Simulation summary

| Formula | Symmetry | Theory | V/N [Å3/atom] |
|---|---|---|---|
| PtZnGa2 | P-3m1 | PBE | 18.2 |
| ordered ZnS₀.₅Te₀.₅ | R3m | LDA | 22.5 |
| Cd₂HgSTe₂ | P3m1 | PET-MAD-S 1.6 (machine-learned potential) | 31.9 |
| indium aluminum nitride In₂AlN₃ | Cmc2₁ | RPBE | 14.4 |